Computed values

We ran r2SCAN on Ni at the Pt position (next to 3 Co, 3 Cu and 6 Pt) in Co₂Pt₂Cu₃ (space group R3m) (25% Ni doping) and found that its density of states within about 0.4 eV of the Fermi level is 0.672 states/eV per atom, its spin polarisation near the Fermi level is -53.18 %, its net spin moment of the cell is 8.535 μB and its largest spin moment on one atom is 2.064 μB.

We ran r2SCAN on the (010) V₄NiGa surface (space group Cmmm) (film 18.6 angstroms in thickness) and found that its work function is 5.16 eV.

When the (100) KPdH surface (space group Cmcm) (film 8.2 angstroms in thickness) is calculated with HISS+SOC, the computed smallest direct gap is 1.753 eV.

We ran TM on HfVZrCrN₄ (space group Pmm2) (remark: doubtful: the cell and its end members may not have kept one structure) and found that its energy of mixing from Hf2ZrCrN4 and V2ZrCrN4 in the Pmmm structure is -41.76 meV/atom.

We ran r2SCAN on MgYAu₂Zn₂ (space group P3̄m1) and found that its density of states within about 0.4 eV of the Fermi level is 0.434 states/eV per atom.

When the (100) Ni₃GeSe₄ surface (space group I4̄2m) (film 10.7 angstroms in thickness) is calculated with PBEsol, the density of states within about 0.2 eV of the Fermi level is 0.709 states/eV per atom.

When a neutral vacant Ga site (site 2 of 3) in Sr₂Au₃Ga₄Bi (space group P4̄m2) (30-atom cell, μ_i = μ_i(pure element)) is calculated with r2SCAN, the defect formation energy is 1.21 eV.

When the (100) TaAsO₅ surface (space group P4/n) (film 13.3 angstroms in thickness) is calculated with HSE06, the computed smallest direct gap is 4.587 eV.

We ran r²SCAN+SOC on the (110) LaYRhCu surface (space group F4̄3m) (film 7.4 angstroms in thickness) and found that its work function is 3.03 eV.

We ran PET-OMat-S (machine-learned potential) on KAlS2 (space group C2/c) and found that its bulk modulus is 15 GPa.

When LaYCu₂O₄ (space group P3̄m1) is calculated with MACE-MPA-0 (machine-learned potential) (remark: without LO-TO splitting), the top optical phonon is 708 cm⁻¹.

When indium arsenate (space group I4₁/amd) is calculated with CAM-B3LYP, the computed widest gap near the Fermi level is 6.894 eV and the computed gap between filled and empty levels is 6.894 eV.

We ran r2SCAN on Pb substituting for Sn in Sc2Pd2Sn (space group P4/mbm) (1 in 6) and found that its density of states within about 0.4 eV of the Fermi level is 0.544 states/eV per atom.

When W substituting for Ir (site 1 of 2) in TaIr (space group Pmma) (16.7% W) is calculated with LDA, the density of states within about 0.4 eV of the Fermi level is 0.739 states/eV per atom.

We ran r2SCAN on Ti₃GeN₂ (space group P6₃/mmc) and found that its density of states within about 0.4 eV of the Fermi level is 0.438 states/eV per atom.

We ran r2SCAN on Ba₃SrN₂FBr (space group Pm) (remark: doubtful) and found that its mean electron mass is 0.83 electron masses.

We ran LDA on a neutral vacant S site in CaAl₂S₂Se₂ (space group Cccm) (56-atom cell, μ_i = μ_i(pure element)) (remark: doubtful: it includes the strain energy of another functional's geometry) and found that its defect formation energy is 3.64 eV.

We ran r²SCAN+rVV10 on W₂VReS₈ (space group Imm2) and found that its lattice constant a is 3.143 Å, its lattice constant b is 24.83 Å and its lattice constant c is 5.453 Å.

We ran r²SCAN+D3(BJ)-ATM on the (101̄0) Ti₂Al surface (space group P6̄2m) (film 8.7 angstroms in thickness) and found that its surface energy is 2.11 J/m².

When the (100) GaAl₄AsSb₄ surface (space group Imm2) (film 4.3 angstroms in thickness) is calculated with PBEsol, the computed band gap is 1.40 eV.

We ran PBEsol on the (100) MnFe₇ surface (space group I4/mmm) (film 3.9 angstroms in thickness) (remark: doubtful) and found that its net moment is 1.69 μB per atom.

When Ga₅PAs₃Sb (space group Imm2) is calculated with PBEsol, the shear modulus (Hill average) is 41.36 GPa, the Young's modulus (Hill average) is 103.1 GPa, the Poisson's ratio (Hill average) is 0.246, the Vickers hardness (empirical estimate) is 6.246 GPa and the longitudinal speed of sound in a polycrystal is 4.865 km/s.

We ran HSE06 on the (101̄0) K₂Mg₂Si₂O₇ surface (space group P3̄1m) (film 4.4 angstroms in thickness) and found that its computed smallest direct gap is 4.529 eV.

When Ca at the Sr position in Sr₂IrAuC (space group P4/mmm) (1/12 substitution) is calculated with r2SCAN, the density of states within about 0.4 eV of the Fermi level is 0.330 states/eV per atom.

When In₃AsS₃ (space group Cm) is calculated with PET-OMat-S (machine-learned potential), the shear modulus (Hill average) is 10.77 GPa, the Young's modulus (Hill average) is 28.44 GPa, the Poisson's ratio (Hill average) is 0.321, the longitudinal speed of sound in a polycrystal is 3.129 km/s, the transverse speed of sound in a polycrystal is 1.607 km/s and the elastic Debye temperature is 173.8 K.

When Cr substituting for Au in Au3Cu (space group Pm-3m) (1 in 24) is calculated with PBEsol, the density of states within about 0.4 eV of the Fermi level is 0.317 states/eV per atom, the spin polarisation near the Fermi level is 0.24 %, the net spin moment of the cell is 3.908 μB and the largest spin moment on one atom is 3.493 μB.

When the (11-20) surface of GaAlPAs (space group P3m1) (5.9 Å film) is calculated with PBEsol+D3 (remark: doubtful: it includes the strain energy of another functional's geometry), the surface energy is 0.96 J/m².

When Sr2Ca4La (space group P3m1) is calculated with PBEsol, the density of states within about 0.2 eV of the Fermi level is 1.447 states/eV per atom, the shear modulus (Hill average) is 7.08 GPa, the Young's modulus (Hill average) is 18.64 GPa, the elastic constant C11 is 27.11 GPa, the elastic constant C12 is 15.33 GPa and the elastic constant C13 is 8.37 GPa.

We ran r2SCAN on Co₃IrAl₃Ga (space group Pmmm) and found that its density of states within about 0.4 eV of the Fermi level is 0.329 states/eV per atom, its spin polarisation near the Fermi level is 42.96 %, its shear modulus (Hill average) is 104.1 GPa, its Young's modulus (Hill average) is 266.2 GPa, its largest spin moment on one atom is 0.412 μB and its energy of mixing from Co3IrAl4 and Co3IrGa4 in the Pmmm structure is -18.48 meV/atom.

When the (001) RhPt₂Pd₈ surface (space group C2/m) (film 5.9 angstroms in thickness) is calculated with PBEsol, the density of states within about 0.2 eV of the Fermi level is 2.093 states/eV per atom.

When HfTiSb (space group P4/nmm) is calculated with BLYP, the density of states within about 0.4 eV of the Fermi level is 0.658 states/eV per atom.

We ran HSE06 on NiAu₆Cu₅ (space group Immm) and found that its computed band gap is 0.00 eV.